Simulation summary

GeSb4Se4 in P-3m1; r2SCAN+rVV10; electrons per atom (filled shells, Ge 4s) 1.9; band centre from the Fermi level (filled shells, Ge 4s) -7.60 eV; electrons per atom (filled shells, Ge 4p) 1.9; electrons per atom (filled shells, Sb 5s) 1.9; band centre from the Fermi level (filled shells, Sb 5s) -9.09 eV; electrons per atom (filled shells, Sb 5p) 2.8
FeGeOTe in P212121; DFT-r2SCAN; electrons per atom (filled shells, O 2p) 5.1; band centre from the valence band top (filled shells, O 2p) -5.60 eV; electrons per atom (filled shells, Te 5s) 1.8; band centre from the valence band top (filled shells, Te 5s) -11.51 eV; electrons per atom (filled shells, Te 5p) 4.5; band centre from the valence band top (filled shells, Te 5p) -2.94 eV